DFT results

Within LDA+U, CaCu2Se2 [P-3m1] (on the lattice of CaCu2S2) is found to have a conduction-band effective mass of 0.14 m_e.
SrZn2O3 [Immm] was studied in rigid-ion Morse (force field), where its atomic volume equals 12 A^3/atom.
HfMo2S8 [C2/m] was studied in DFT (LDA) (remark: doubtful: it includes the strain energy of another functional's geometry), where its ΔHf equals -0.6 eV per atom.
Within PET-OMat-S (machine-learned potential), Mn2FeRh2CoAl2 [P-4m2] (remark: without LO-TO splitting) is found to have a highest-frequency Γ mode without LO–TO splitting of 340 cm⁻¹.